First-principles data

BaCa2Au2(100) slab (I4/mmm, No. 139), 9.6 Å film
functional: PBEsol
specific surface energy: 0.54 J/m²